Task: estimate the HSE06 result for Mg2GeSiN4 (#31).
Answer: static dielectric constant ε0 8.3

Q: What does HSE06 give for Rb2GeTe5 (#140)?
A: The calculated energy band gap is 0.76 eV.

Task: estimate the r2SCAN result for NbCuK2Se4 (#70).
Answer: crystal density 3.87 g cm⁻³, energy relative to the most stable decomposition products -4 meV/atom and cohesive energy of the solid 3.88 eV atom⁻¹

Task: estimate the r2SCAN+U result for the (001) surface of Mg3MnO4 (I4/mmm).
Answer: surface formation energy 0.99 J/m2